monoclinic Ge2Mn4O18Ti3 (space group No. 12) by r2SCAN+U, with PBEsol+U's ε∞ => highest vibration at Γ, with the longitudinal shift 815 cm⁻¹, static birefringence 2.46
tetragonal Au2LiMgSn2 (space group No. 115) by DFT-PBEsol => volume 22 Å³ per atom
tetragonal B4BaRe4 (space group No. 86) by DFT-r2SCAN => shear modulus 113 GPa, Young's modulus 292 GPa
cubic Ca3PbSe4 (space group No. 221) by r2SCAN+rVV10 => bulk modulus 54 GPa